clean m-ZrO2(-111), surface Zr atom (bonded to 6 O, and to N of the adsorbate; 0.8 Å below the adsorbate-free surface's top heavy atom; one of 2 alike) beside intact adsorbed Hf(NEtMe)4, coverage 0.75 per nm² | PBEsol ΔSCF on r2SCAN+rVV10 geometries (remark: its lab check passed, but had no case like this; its calibration, in a metal, may not carry over; less sure for a transition metal in a compound) | core-level Zr 3d5/2 binding energy (from the vacuum level of the adsorbate-free surface, calibrated to one measured line): 186.12 eV